Calculated properties

1. amorphous HfO2 with 6.7 F per nm², B atom (bonded to 3 Cl, and to O of the surface) of intact adsorbed BCl3, coverage 0.84 per nm²: r2SCAN ΔSCF on r2SCAN+rVV10 geometries (remark: its lab check passed, but had no case like this; one small patch, and a learned potential made the glass; the surface is metastable, as it has a lower form) core-level B 1s binding energy (from the vacuum level of the adsorbate-free surface, calibrated to one measured line) 198.56 eV